Calculated properties

We ran MACE-MPA-0 (machine-learned potential) on Sb2SeTe2 (Pm) (remark: doubtful: it includes the strain energy of another functional's geometry) and found that its formation enthalpy is -0.18 eV per atom.
When ordered In0.5Ga0.5Bi (P3m1, No. 156) is calculated with MACE-MPA-0 (machine-learned potential), the formation enthalpy is 0.03 eV per atom.
We ran MS2 on Sn2SiGeO8 (Imm2) (remark: doubtful: it includes the strain energy of another functional's geometry) and found that its formation enthalpy is -1.89 eV per atom.
We ran PET-MAD-S 1.6 (machine-learned potential) on ordered Hg0.5Zn0.5S (P3m1, No. 156) and found that its formation enthalpy is -0.59 eV per atom.
We ran SevenNet-l3i5 (machine-learned potential) on Pb2OFCl (Cmme, No. 67) and found that its formation enthalpy is -1.61 eV per atom.
We ran LDA on CsHfBr3 (P63/mmc) (remark: doubtful: it includes the strain energy of another functional's geometry) and found that its formation enthalpy is -1.61 eV per atom.
When In3GaAl2N6 (indium gallium aluminum nitride) (Cm, No. 8) is calculated with MACE-MPA-0 (machine-learned potential), the formation enthalpy is -0.51 eV per atom.
We ran LDA on ordered Cd0.25Hg0.75Se (P-43m, No. 215) and found that its formation enthalpy is -0.30 eV per atom.
We ran PBE+D3(BJ) on ZnPTe3 (C2/m, No. 12) and found that its formation enthalpy is -0.01 eV per atom.
As measured, In2O3 (Ia-3) has a formation enthalpy of -923 kJ/mol, or -1.913 eV/atom. When In2O3 (C2/m) is calculated with SevenNet-0 (machine-learned potential), the formation enthalpy is -1.53 eV per atom.
When Al3GaSb3As (R3m, No. 160) is calculated with revPBE, the formation enthalpy is -0.24 eV per atom.
When Sc3CoC4 (scandium cobalt carbide) (Immm, No. 71) is calculated with PBE (remark: doubtful: it includes the strain energy of another functional's geometry), the formation enthalpy is -0.51 eV per atom.
We ran MACE-MPA-0 (machine-learned potential) on AlBN2 (Cm) and found that its formation enthalpy is -1.03 eV per atom.
When Li2VBiO6 (lithium vanadium bismuth oxide) (R3, No. 146) is calculated with revPBE, the formation enthalpy is -1.61 eV per atom.
We ran MACE-MPA-0+D3(BJ) (machine-learned potential) on CdHgZn2Se3S (Pm, No. 6) and found that its formation enthalpy is -0.52 eV per atom.
When InAlSbAs (Pmn2_1, No. 31) is calculated with PBE, the formation enthalpy is -0.23 eV per atom.